Q: What does r2SCAN on r2SCAN+rVV10 geometries give for an N atom (bonded to 2 C and In, and to Zn of the surface) of intact adsorbed In(NMe2)3 on bare amorphous InGaZnO4 substrate (at a coverage of 0.86/nm²) (remark: one small patch, and a learned potential made the glass)?
A: The ground-state partial charge on N from Bader analysis is -1.22 e, the net Bader charge of the core-ionized nitrogen atom, core-hole charge included is -1.19 e and the ΔN_Bader of the adsorbate (core-hole state minus ground state, overestimates charge transfer) is 0.28.

Task: estimate the r2SCAN on r2SCAN+rVV10 geometries result for a surface N atom (bonded to H and Si, and to Hf of the adsorbate; accepting an H bond from N; 0.1 Å above the adsorbate-free surface's top heavy atom) beside the adsorbed product of the step N-H* + HfCp(NMe2)3 → N-Hf(NMe2)3* + CpH on β-Si3N4(0001) with 6.0 NH2 and 6.0 NH per nm² (coverage 0.67 per nm²) (remark: the product may have lower forms).
Answer: ground-state partial charge on N from Bader analysis -1.80 e and net Bader charge of the core-ionized nitrogen atom, core-hole charge included -1.48 e

Task: estimate the r2SCAN on r2SCAN+rVV10 geometries result for an N atom (in C9H17HfN2; bonded to 2 C and Hf; accepting an H bond from O; one of 2 alike) of the adsorbed product of the step O-H* + HfCp(NMe2)3 → O-Hf(C5H5)(NMe2)2* + HNMe2 on hydroxylated α-cristobalite SiO2(101) (single silanols, 4.9 OH/nm²) (at a coverage of 0.61/nm²) (remark: the product may have lower forms).
Answer: ground-state partial charge on N from Bader analysis -1.30 e, net Bader charge of the core-ionized nitrogen atom, core-hole charge included -1.21 e and ΔN_Bader of the adsorbate (core-hole state minus ground state, overestimates charge transfer) 0.14

Q: What does r2SCAN on r2SCAN+rVV10 geometries give for an N atom (in C12H33HfN4; bonded to H, 2 C and Hf) of reacted Hf(NEtMe)4 (turned into C12H33HfN4 (with H from the slab, on O)) on Si(100)-(2×1), with one OH and one H on each dimer, and every OH on the same side of the row (coverage 0.42 per nm²) (remark: other products may be lower)?
A: The ground-state partial charge on N from Bader analysis is -1.21 e, the net Bader charge of the core-ionized nitrogen atom, core-hole charge included is -1.22 e and the ΔN_Bader of the adsorbate (core-hole state minus ground state, overestimates charge transfer) is 0.09.

Q: What does r²SCAN give for the Al–H complex (Al_Ga–H_i) in GaN (net charge +1 e)?
A: The Q_N (Bader, single atom at r = 1.0 Å from the defect centre) is -1.59 e, the average partial charge from Bader analysis of 2 nitrogen atoms 2.3 Å away from the defect center is -1.81 e, the average partial charge from Bader analysis of 2 gallium atoms 2.6 Å away from the defect center is 1.62 e, the Q_N (Bader, single atom at r = 2.7 Å from the defect centre) is -1.81 e, the Q_N (Bader, single atom at r = 2.8 Å from the defect centre) is -1.60 e and the Q_Ga (Bader, single atom at r = 2.8 Å from the defect centre) is 1.55 e.

Task: estimate the r2SCAN on r2SCAN+rVV10 geometries result for an N atom (in C4H12N2Si; bonded to 2 C and Si) of reacted SiH2(NMe2)2 (split into C4H13N2Si (on Ru) and H (on Ru)) on bare Ru(0001) surface (at a coverage of 0.99/nm²) (remark: other products may be lower).
Answer: ground-state partial charge on N from Bader analysis -1.52 e, net Bader charge of the core-ionized nitrogen atom, core-hole charge included -1.32 e and ΔN_Bader of the adsorbate (core-hole state minus ground state, overestimates charge transfer) 0.68

Q: What does r2SCAN on r2SCAN+rVV10 geometries give for an N atom (in C8H25HfN4; bonded to H, 2 C and Hf; donating an H bond to O) of reacted Hf(NMe2)4 (turned into C8H25HfN4 (with H from the slab, on Hf and O)) on hydroxylated m-HfO2(001) at a bridging OH coverage of 7.6 nm⁻² (at a coverage of 0.95/nm²) (remark: other products may be lower)?
A: The ground-state partial charge on N from Bader analysis is -1.27 e, the net Bader charge of the core-ionized nitrogen atom, core-hole charge included is -1.25 e and the ΔN_Bader of the adsorbate (core-hole state minus ground state, overestimates charge transfer) is 0.15.

Task: estimate the r²SCAN result for interstitial N diffusion in TiSi in Pnma (highest saddle point along the three-dimensional migration path, N adjacent to 1 Si and 3 Ti).
Answer: partial charge on nitrogen from Bader analysis -1.93 e and N Bader volume 11.8 Å³